crystal & space group & case & functional & average volume per atom [A^3/atom] \\
\hline
cubic LiTaIrAl & F$\bar{4}$3m, #216 & at p = 12 GPa & vdW-DF3-opt1 & 13.6 \\
hexagonal CuZnIn$_{2}$ & P6$_{3}$/mmc, #194 & - & PET-OMAD-S (machine-learned potential) & 19.4 \\